First-principles data

- near-interface V_Si in a SiO<sub>2</sub>/Si<sub>0.75</sub>Ge<sub>0.25</sub>(001) stack (Si<sub>0.75</sub>Ge<sub>0.25</sub> strained to Si), Si<sub>0.75</sub>Ge<sub>0.25</sub> side of interface 1, d = 3.5 Å: TASK (remark: one site in one model; shallow levels aren't counted; a nearby site is lower; a lower state of another sort isn't counted; includes a wider rearrangement of the stack) q(E<sub>F</sub> = E<sub>VBM</sub>), Si<sub>0.75</sub>Ge<sub>0.25</sub> 0.00 e, charge state with the lowest formation energy for E<sub>F</sub> at the CBM of Si<sub>0.75</sub>Ge<sub>0.25</sub> -2 e